How well do first-principles methods describe Fe3GeTe2 (P63/mmc)?

### Density
| source | value | notes |
|---|---|---|
| r²SCAN+rVV10 | 7.05 g/cm³ | calculated |
| DFT-PBE | 6.75 g/cm³ | calculated |
| DFT-r2SCAN | 6.77 g/cm³ | calculated |
| r²SCAN+D3(BJ) | 7.06 g/cm³ | calculated |
| rVV10 | 6.897 g/cm³ | calculated |
| expt. | 7.3 g/cm³ | hexagonal, calculated from X-ray cell |